PET-MAD-S 1.6 (machine-learned potential) predicts that GaAl2PN4 (I-42m) (remark: doubtful: it relaxed to a cell whose proportions differ from the given one's by over 8%; without LO-TO splitting) has a highest-frequency Γ mode without LO–TO splitting of 918 cm-1. r2SCAN meta-GGA gives tetragonal Al₅Ta₃ (P4/mmm, no. 123) (remark: without LO-TO splitting) a highest-frequency Γ mode without LO–TO splitting of 332 cm-1. PET-OMAD-S (machine-learned potential) predicts that hcp Lu (remark: without LO-TO splitting) has a highest-frequency Γ mode without LO–TO splitting of 112 cm-1. DFT (PBEsol) gives rhombohedral GaN₂Sc (R3̄m, no. 166) (remark: without LO-TO splitting) a highest-frequency Γ mode without LO–TO splitting of 638 cm-1.